When the band of the O-H stretch of weakly hydrogen-bonded OH bonded to Si (one mode per cell) at the reacting site before the step O-H* + (O)2MoCl3* → (O)3MoCl2* + HCl (earlier: MoCl5 binds at O-H and loses Cl as HCl, then the grafted group loses Cl as HCl to another O-H) on amorphous SiO2 with 4.1 OH per nm² (1.5 nm² cell) is calculated with r2SCAN+rVV10 (remark: such values missed their lab check in r2SCAN+rVV10; one small patch, and a learned potential made the glass; noisy force constants), the harmonic wavenumber is 3775 cm-1 and the harmonic wavenumber with D in place of H is 2748 cm-1.